Simulation summary

1. Ni₆Pd₂Ge₇Si in Pm, -0.5% (001) biaxial strain: SevenNet-0 (machine-learned potential) volume per atom 14.1 Å³/atom
2. Sc₂SnS₂Te₂ in I-4m2: DFT-PBE volume per atom 26.8 Å³/atom